Compound  Space group  Case  Method  Remark  Result
diamond-cubic germanium  -  pair made of substitutional bismuth and substitutional indium, at the measured lattice, charge 0, atom: Ge with 3 Ge at 2.42 to 2.43 Å and 1 In at 2.53 Å, 2.5 Å from the defect  DFT (r2SCAN)  -  ground-state Bader charge of Ge -0.13 e; shift in the QTAIM atomic charge of Ge from its value in the defect-free crystal -0.13 e
bare Cu(100)  -  ordered monolayer of the thiol C7H8S (R-SH → RS* + ½ H2, R = benzyl), 4.51 molecules per nm², 2 per cell  BEEF-vdW on rev-vdW-DF2 geometries  not checked against measurements  work function Φ of the uncoated substrate 4.73 eV
gas-phase ligand-exchange reaction RhH(CO)4 + Zn(C2H5)2 → Rh(C2H5)(CO)4 + ZnH(C2H5)  -  -  r2SCAN-D4//ωB97X-D3(BJ)  not checked against measurements  enthalpy of reaction at 298 K 38.3 kJ mol⁻¹
OH-terminated amorphous InGaZnO4 (6.9 OH nm⁻²)  -  band of the bend of OH bonded to In and Zr (the highest in wavenumber of 3 such; one mode per cell) at the reacting site after the step O-ZrCl3* + H2O → O-ZrCl2(OH)* + HCl (earlier: ZrCl4 binds at O-H and loses Cl as HCl), 1.2 nm² cell  rev-vdW-DF2  such values missed their lab check in r2SCAN+rVV10; one small patch, and a learned potential made the glass; other bonds also changed, which the equation doesn't show; the product may have lower forms  harm. freq. 1072 cm-1
SiH3 adsorbed on the Mo(321) surface precovered with 7.2 × 10^14 Br atoms/cm²  -  1.11 nm² cell  rev-vdW-DF2  this method missed its lab check on clean surfaces; an adsorbed state may be short-lived  energy of formation from SiH4(g) and H2(g) -1.49 eV; adsorption energy difference from the bare surface (positive if weaker) 0.95 eV
aqueous TiF3-OSi(OH)3  -  before any attack on the bond shown by the dash  B3LYP-D4/C-PCM  -  internuclear distance of the scissile Ti–O bond to the leaving group 1.760 Å
amorphous mixed oxide of indium, gallium and zinc in the atomic proportions 2:1:3  -  O atom (neighbours Zn at 2.04 Å (which has 5 O), In at 2.07 Å (4 O), In at 2.12 Å (5 O), Zn at 2.14 Å (5 O); 2.73 Å from the defect) at an O vacancy (charge 0; the missing O was bonded to 2 In and 1 Zn; nearest metals In at 1.7 Å, In at 2.2 Å, Zn at 2.4 Å, In at 3.0 Å and In at 3.1 Å)  HSE06 on r2SCAN geometries  such values missed their lab check; a learned potential made the glass; the sign means little, as η is near 1  ¹⁷O QCC (C_Q) -3.67 MHz; EFG asymmetry parameter η 0.96
*Mo(HCl)(NH) → *Mo(NH) + *HCl on β-Mo2N(001) (Mo/N-terminated)  -  -  harmonic transition-state theory on RPBE//rev-vdW-DF2  the program warned about an electronic state  common logarithm of the rate constant of the back reaction in s⁻¹ per site, at 300 °C and unit coverages 9.3
HCO on the Rh(111) surface at a hexafluoroacetylacetonate precoverage of 1.3 nm⁻²  -  1.57 nm² cell, hfac: hexafluoroacetylacetonate  rev-vdW-DF2  -  total net Bader charge summed over the adsorbate atoms -0.33 e; work-function difference between the surface with and without the adsorbate -0.04 eV; highest unscaled harmonic adsorbate frequency ω_max 2875 cm-1
Pd2Si  P-62m  Na migration by the interstitial mechanism  optB86b-vdW on r2SCAN geometries  not checked against measurements  migration energy along [001] 2.50 eV; solution energy at the highest saddle point, relative to bulk Na 3.76 eV
SiH3 adsorbed on Si-terminated CoSi2(111) precovered with 2.7 Me-amd per nm²  -  1.49 nm² cell, Me-amd: N,N'-dimethylacetamidinate  rev-vdW-DF2  this method missed its lab check on clean surfaces; the layer has a lower arrangement that the search missed; the clean surface's cell may differ in width  adsorption energy difference from the bare surface (positive if weaker) -0.21 eV
cubic indium(III) oxide  -  pair made of a fluorine atom occupying an oxygen lattice site and an indium vacancy, on the In site with 6 O neighbours at a mean 2.19 Å, net spin 1 μB at charge +1 and 0 μB at charge 0  HSE06 + one-dimensional multiphonon theory  one charge is never the lowest (negative U); a lower electronic state was found; the host also self-traps holes; from an extrapolated curve; such values missed their lab check badly, and real capture can be far faster  direct multiphonon hole capture cross-section at 300 K, charge state 0 1.7e-15 cm²; direct multiphonon hole capture cross-section at 150 K, charge state 0 1.6e-15 cm²; direct multiphonon hole capture cross-section at 450 K, charge state 0 1.8e-15 cm²; direct multiphonon rate coefficient for hole capture at T = 300 K into the defect with initial charge q = 0 9.1e-09 cm³/s; local Arrhenius activation energy of the cross-section for capturing a hole at charge 0, near 300 K 0.00 eV
Rh(CH2CHCH2)(CO)2(ads) → Rh(CH2CCH2)(CO)2(ads) + H(ads) on Si-terminated RhSi(011), MnP structure with axes b < a < c, at an Rh precoverage of 20.2 nm⁻²  -  1.58 nm² cell  harmonic transition-state theory on optB88-vdW//rev-vdW-DF2  the same calculation in rev-vdW-DF2 missed its lab check on clean surfaces' barriers; an adsorbed state may be short-lived; it may split as it lands; the surface itself rearranges; may be too fast, as any rise to the separated fragments isn't counted  200 °C forward rate constant, log10(k/s⁻¹) 5.6; 300 °C forward rate constant, log10(k/s⁻¹) 7.0; 400 °C forward rate constant, log10(k/s⁻¹) 8.1
amorphous HfAl2O5  -  one N2 molecule, at one cell's bottleneck, in a ring of 4 Al, 1 Hf and 5 O atoms, centred 1.92 Å from the nearest atom of the undisturbed glass, closest contact N to Hf 2.29 Å  r2SCAN on r2SCAN+rVV10 geometries  not checked against measurements; a learned potential made the glass; for the intact gas, which may also react with the glass  Ea for permeation (highest transition state on the easiest route through the glass vs. the free gas) 4.55 eV
hexagonal La2O3  P-3m1  Hf on La's site next to a vacancy of O, charge -2, spin 3/2, on the O site with 4 La at a mean 2.39 Å, about C3v symmetry, nucleus: La with 7 O at 2.36 to 2.80 Å, 3.69 Å from the atom with the most spin  hybrid DFT (HSE06)  the ground state is unsure  site spin magnetisation (Voronoi-cell integration) 0.149 electrons; spin-up minus spin-down s occupation in the atom's PAW sphere 0.004 electrons; p-orbital spin population in the atom's PAW sphere 0.009 electrons; atomic d spin population ρd (PAW sphere) 0.038 electrons; f-orbital spin population in the atom's PAW sphere 0.018 electrons
α-quartz germania  P3121  interstitial tin atom, in the lowest form on its migration path  hybrid DFT (HSE06)  depends on the cell's size; a rival form or path lies close; not checked against measurements  lowest of the three principal elastic dipole components, charge +4, Fermi level pinned to the VBM (positive = lattice dilation) -11.0 eV; intermediate principal value of the force dipole tensor (elastic dipole, positive for dilation of the crystal) in the +4 charge state, EF at the valence band top -6.6 eV; P_max(q = +4, EF = E_VBM), largest eigenvalue of the elastic dipole tensor (positive = expansion) -2.0 eV
rutile tin dioxide  P42/mnm  indium atom occupying a tin lattice site, charge +1, spin 1, about C2v symmetry, nucleus: O with 2 Sn at 2.17 to 2.18 Å and 1 In at 2.31 Å, with the most spin, mean of 2 alike  DD-PBE0 on HSE06 geometries  -  a_iso(¹⁷O) -25.6 MHz; anisotropic ¹⁷O hyperfine coupling constant b (A∥ = a + 2b) -65.9 MHz; ¹⁷O quadrupole coupling constant -13.6 MHz; site spin magnetisation (Voronoi-cell integration) 0.902 electrons
elementary step HCOOH* → COOH* + H* on the Ir(111) surface precovered by 2.5 Me-amd nm⁻²  -  1.61 nm² cell, Me-amd: N,N'-dimethylacetamidinate  harmonic transition-state theory on rev-vdW-DF2  this method missed its lab check on clean surfaces' barriers; any barrier to entering the layer is left out  common logarithm of the reaction probability per surface collision from the gas phase at 300 °C, layer blocking not included -2.2
HBr adsorbed on bare 4H-SiC(11-20)  -  coverage 0.93 per nm², reacted: split into Br (on Si) and H (on C), 1 Br-H bond opened  ωB97M-V//r2SCAN+rVV10  the same calculation in r2SCAN+rVV10 missed its lab check; other products may be lower  adsorption energy of the reacted state relative to the gas-phase molecule (negative if exothermic) -3.29 eV
O absorbed interstitially just under the (100) surface of W  -  1.2 O atoms/nm², most stable site 2.15 to 4.3 Å deep  rev-vdW-DF2  this method missed its lab check on pure metals  O absorption energy relative to H2O(g) − H2(g) (negative if exothermic) 2.66 eV; relative energy (on-surface oxygen taken as zero) 4.47 eV
Si-Si bond oxidation of SiH3-SiH3 (silicon cluster model) by H2O2 in aqueous solution  -  4 further explicit waters, etchant at 1 mol/L, multistep oxidation  r2SCAN-D4/SMD//B3LYP-D4  this method missed its lab check; in ωB97M-V/SMD it lies below a neighboring minimum, so is no barrier from that side  G_rel of the 1st TS (Si–O formation with 2-fold H transfer, 25 °C, separated reactants as reference) 72.7 kJ mol⁻¹
amorphous In-Ga-Zn oxide (In:Ga:Zn = 3:2:1)  -  O atom (neighbours Ga at 1.83 Å (which has 4 O), Zn at 1.94 Å (4 O), In at 2.35 Å (6 O), In at 2.50 Å (6 O); 2.53 Å from the defect) at an O vacancy (charge +2; the missing O was bonded to 2 In and 1 Ga; nearest metals Ga at 2.3 Å, In at 2.5 Å, In at 2.6 Å, Zn at 2.9 Å and In at 3.1 Å)  DFT (r2SCAN)  such values missed their lab check; a learned potential made the glass  ¹⁷O QCC (C_Q) -3.52 MHz; EFG asymmetry parameter η 0.38
Ge–Si bond oxidation in Ge(SiH3)(OH)2-SiH3 (SiGe model cluster) by aqueous HO2⁻  -  1 further explicit water, etchant at 1 mol/L, an alternative to the lowest path found, multistep oxidation  LC-ωPBE-D3(BJ)/SMD//B3LYP-D4  this method missed its lab check; with so few waters the barrier may be far off; ωB97M-V's barriers for Ge and SiGe are far above those from measured etch rates  Gibbs free energy barrier at 25 °C (largest rise from the reactants or any preceding minimum) 30.6 kJ mol⁻¹
ZnO:Nb (P6_3mc, N_Nb = 5.9×10²⁰ cm⁻³, substitutional on 1.39% of the Zn sublattice)  -  periodic array of neutral dopants, at the undoped r2SCAN lattice, site symmetry m, no spin-orbit coupling  LAK on r2SCAN geometries  not checked against measurements; another form is close in energy, and other methods may prefer it  EF − EC (undoped host with the same number of electrons in jellium) 1.185 eV